First-principles data

compound, symmetry, functional, result
Yb2Cu4As3, P-62m, r2SCAN, resistivity–mean free path product along the worst axis 55.0 ×10⁻¹⁶ Ω m²
Cd(O2)Cl2, C2/m, r2SCAN+rVV10 shifted to the HSE06 gap, RI at 589 nm (23° from the c axis) 1.63; refractive index along the b axis at 589 nm 1.67; refractive index n at 15° from [100] (λ = 589 nm) 1.77
Sc6Mg2O, Fm-3m, r2SCAN, Re εr at 633 nm wavelength -7.4; imaginary part of the dielectric function at 633 nm 13
YRh4Al8, I4/mmm, r2SCAN, imaginary part of the interband dielectric function at 0.5 eV 122; imaginary part of the interband dielectric function at 0.75 eV 69; imaginary part of the interband dielectric function at 1 eV 41; imaginary part of the interband dielectric function at 1.25 eV 25; imaginary part of the interband dielectric function at 1.5 eV 19; imaginary part of the interband dielectric function at 2 eV 9.3